{"compound": "monoclinic Li2AgTaSeS3", "space_group": "Cc, #9", "method": "PBEsol", "remark": "doubtful", "electron band mass [mₑ]": 2.76}